DFT results

RbSnBi (No. 186) by r²SCAN+D3(BJ) → calculated energy separation between the highest filled and lowest empty states 0.169 eV
NbOCl2Br (No. 5), Se on the Br site, 1/6 substitution by DD-r²SCANH → calculated energy separation between the highest filled and lowest empty states 2.512 eV, net spin magnetic moment per cell 1 μB, maximum local spin moment 0.644 μB